DFT results

* chd adsorbed on Mo(111), chd: 1,3-cyclohexadiene: RPBE//rev-vdW-DF2 (remark: the same calculation in rev-vdW-DF2 missed its lab check on binding energies) adsorption Gibbs free energy ΔG_ads(T, p) at T = 200 °C and p = 10 Pa, harmonic approximation 0.35 eV, adsorption Gibbs free energy ΔG_ads(T, p) at T = 300 °C and p = 10 Pa, harmonic approximation 0.64 eV, adsorption Gibbs free energy ΔG_ads(T, p) at T = 400 °C and p = 10 Pa, harmonic approximation 0.92 eV